DFT results

r2SCAN+rVV10 predicts that Er-substituted m-phase HfO2 (P21/c) with an Er cation fraction of 6.25% and a compensating O-vacancy fraction of 1.56% (film constrained in plane to the (001) net of the polar phase, biaxially strained by +2%, own lowest-energy orientation, alloy modeled by one Hf30Er2O63 SQS) (remark: not checked against measurements) has an energy referenced to the polar Pca21 film of -67.8 meV per formula unit.
GGA-PBEsol predicts that polar orthorhombic (Pca21) ZrO2 (clamped to the polar phase's (011) plane at +1% biaxial strain, in its own lowest orientation) (remark: not checked against measurements) has an energy referenced to the polar Pca21 film of 0.0 meV per formula unit.
HSE06 on r2SCAN+rVV10 geometries gives Ga-doped antipolar orthorhombic Pbca ZrO2 with 6.25% Ga on the cation sites and 1.56% charge-compensating O vacancies on the O sites (film constrained in plane to the (001) net of the polar phase, biaxially strained by +3%, own lowest-energy orientation, alloy modeled by one Zr30Ga2O63 SQS) (remark: not checked against measurements; the polar phase is strongly distorted) an energy referenced to the polar Pca21 film of 18.5 meV per formula unit.
r²SCAN gives Sc-doped antipolar orthorhombic Pbca HfO2 with 12.5% Sc on the cation sites and 3.12% charge-compensating O vacancies on the O sites (film constrained in plane to the (111) net of the polar phase, biaxially strained by 0%, own lowest-energy orientation, alloy modeled by one Hf28Sc4O62 SQS) (remark: not checked against measurements) an energy referenced to the polar Pca21 film of -8.0 meV per formula unit.
LDA gives (Y, Ta):HfO2, antipolar orthorhombic Pbca, Y/(all cations) = 6.25%, Ta/(all cations) = 6.25% (film constrained in plane to the (001) net of the polar phase, biaxially strained by 0%, own lowest-energy orientation, alloy modeled by one Hf28Y2Ta2O64 SQS) (remark: not checked against measurements) an energy referenced to the polar Pca21 film of -17.2 meV per formula unit.
HSE06 on r2SCAN+rVV10 geometries gives charge-compensated Al-doped tetragonal HfO2 (P42/nmc) with Al on 12.5% of cation sites and vacancies on 3.12% of O sites (film constrained in plane to the (001) net of the polar phase, biaxially strained by +2%, own lowest-energy orientation, alloy modeled by one Hf28Al4O62 SQS) (remark: the same calculation in r2SCAN+rVV10 missed its lab check; a more distorted form of the stress-free polar phase is lower; the tetragonal cell is distorted, and is tetragonal only on average) an energy referenced to the polar Pca21 film of -60.2 meV per formula unit.
HSE06 on r2SCAN+rVV10 geometries gives charge-compensated Sr-doped tetragonal HfO2 (P42/nmc) with Sr on 6.25% of cation sites and vacancies on 3.12% of O sites (film constrained in plane to the (111) net of the polar phase, biaxially strained by +2%, own lowest-energy orientation, alloy modeled by one Hf30Sr2O62 SQS) (remark: the same calculation in r2SCAN+rVV10 missed its lab check; the polar phase is strongly distorted; the tetragonal cell is distorted, and is tetragonal only on average) an energy referenced to the polar Pca21 film of -16.5 meV per formula unit.
HSE06 on r2SCAN+rVV10 geometries gives antipolar orthorhombic (Pbca) ZrO2 with Be on 3.12% of the cation sites and compensating vacancies on 1.56% of the O sites (clamped to the polar phase's (001) plane at 0% biaxial strain, in its own lowest orientation, one quasi-random Zr31BeO63 cell) (remark: not checked against measurements) an energy referenced to the polar Pca21 film of -3.4 meV per formula unit.
LDA gives monoclinic P21/c ZrO2 with 3.12% anion-site N doping and 1.56% of O sites vacant for charge compensation (clamping: polar-phase (001) plane at +2% biaxial strain, orientation: lowest in energy for this phase, cell: Zr32O61N2) (remark: not checked against measurements) an energy referenced to the polar Pca21 film of -77.5 meV per formula unit.
r2SCAN+rVV10 gives Sc-doped polar orthorhombic HfO2 (Pca2₁) with Sc on 6.25% of cation sites and charge-compensating vacancies on 1.56% of O sites (film constrained in plane to the (001) net of the polar phase, biaxially strained by +3%, own lowest-energy orientation, alloy modeled by one Hf30Sc2O63 SQS) (remark: not checked against measurements) an energy referenced to the polar Pca21 film of -26.9 meV per formula unit.
HSE06 on r2SCAN+rVV10 geometries gives La-doped polar orthorhombic ZrO2 (Pca2₁) with La on 6.25% of cation sites and charge-compensating vacancies on 1.56% of O sites (film constrained in plane to the (001) net of the polar phase, biaxially strained by 0%, own lowest-energy orientation, alloy modeled by one Zr30La2O63 SQS) (remark: not checked against measurements) an energy referenced to the polar Pca21 film of 0.0 meV per formula unit.
HSE06 on r2SCAN+rVV10 geometries gives polar orthorhombic (Pca21) ZrO2 with Y on 6.25% of the cation sites and Nb on 6.25% of the cation sites (film constrained in plane to the (001) net of the polar phase, biaxially strained by +2%, own lowest-energy orientation, alloy modeled by one Zr28Y2Nb2O64 SQS) (remark: not checked against measurements) an energy referenced to the polar Pca21 film of -11.6 meV per formula unit.
HSE06 on r2SCAN+rVV10 geometries gives (Al, Ta):Hf0.5Zr0.5O2, antipolar orthorhombic Pbca, Al/(all cations) = 6.25%, Ta/(all cations) = 6.25% (film constrained in plane to the (001) net of the polar phase, biaxially strained by -2%, own lowest-energy orientation, alloy modeled by one Hf14Zr14Al2Ta2O64 SQS) (remark: not checked against measurements) an energy referenced to the polar Pca21 film of -9.2 meV per formula unit.
LDA predicts that HfO2 with the monoclinic P21/c structure and dual cation substitution by La (6.25%) and Nb (6.25%) (film constrained in plane to the (001) net of the polar phase, biaxially strained by 0%, own lowest-energy orientation, alloy modeled by one Hf28La2Nb2O64 SQS) (remark: not checked against measurements) has an energy referenced to the polar Pca21 film of -22.6 meV per formula unit.
GGA-PBEsol gives In-doped polar orthorhombic HfO2 (Pca2₁) with In on 6.25% of cation sites and charge-compensating vacancies on 1.56% of O sites (film constrained in plane to the (001) net of the polar phase, biaxially strained by 0%, own lowest-energy orientation, alloy modeled by one Hf30In2O63 SQS) (remark: not checked against measurements) an energy referenced to the polar Pca21 film of 0.0 meV per formula unit.
GGA-PBEsol gives tetragonal (P42/nmc) ZrO2 with Ba on 6.25% of the cation sites and compensating vacancies on 3.12% of the O sites (clamped to the polar phase's (001) plane at -2% biaxial strain, in its own lowest orientation, one quasi-random Zr30Ba2O62 cell) (remark: the same calculation in r2SCAN+rVV10 missed its lab check; the tetragonal cell is distorted, and is tetragonal only on average) an energy referenced to the polar Pca21 film of -8.0 meV per formula unit.